{"compound": "clean In0.25Ga0.75N (10-10)", "system": "reaction Ga(CH3)3(g) → Ga(CH3)2* + CH3* (dissociative adsorption; Ga(CH3)2 goes to the N atom and CH3 to the Ga atom) at two bonded surface atoms (bare Ga and bare N), in-plane supercell area 1.39 nm²", "method": "r²SCAN+rVV10", "remark": "one random arrangement of the alloy; the saddle may be that of another motion", "R(Ga-N) in the transition-state geometry, new bond [Å]": 2.04, "R(C-Ga) in the transition-state geometry, new bond [Å]": 2.71, "R(Ga-C) in the transition-state geometry, bond broken [Å]": 2.03, "lower-bound estimate of the transition structure's imaginary frequency [1/cm]": 40}